First-principles data

* Cs₂AgYCl₆ (Fm3̄m, no. 225): r²SCAN, of the electrons alone, at long wavelengths double refraction 0.000, index of refraction 1.740
* CsYZnSe₃ (Cmcm, no. 63): r²SCAN, of the electrons alone double refraction 0.304, index of refraction 2.244
* Zr₂Te₄O₁₁Cl₂ (P1̄, no. 2): r²SCAN, of the electrons alone, at long wavelengths double refraction 0.214, index of refraction 2.094
* ZnCN₂ (I4̄2d, no. 122): r²SCAN, of the electrons alone, at long wavelengths double refraction 0.458, index of refraction 1.873
* Pb₂SnBrF₅ (P4mm, no. 99): r²SCAN, of the electrons alone, at long wavelengths double refraction 0.089, index of refraction 2.051
* Cs₂NbSCl₅ (I4mm, no. 107): r²SCAN, of the electrons alone, at long wavelengths double refraction 0.058, index of refraction 1.816
* Fr2NaYF6 (Fm-3m): HSE06, of the electrons alone, at long wavelengths double refraction 0.000, index of refraction 1.500
* Li₂Si₅O₁₁ (C2, no. 5): r²SCAN, of the electrons alone, at long wavelengths double refraction 0.024, index of refraction 1.489